Computed values

We ran r2SCAN+rVV10 on wurtzite beryllium monoxide and found that its density ρ is 3.04 g/cm^3, its energy relative to competing phases is -2988 meV/atom and its cohesion energy is 6.39 eV/atom. In the lab, it shows a density of 3.01 g/cm³ (α) and a cohesive energy of 6.12 eV per atom (heats of formation).
When AuIn2 (Fm-3m) is calculated with r2SCAN, the density ρ is 9.97 g/cm^3, the energy relative to competing phases is -63 meV/atom, the cohesion energy is 3.04 eV/atom and the density of states at the Fermi level is 0.33 per eV per atom. Experimentally, AuIn2 (Fm-3m) has a density of 10.3 g/cm³.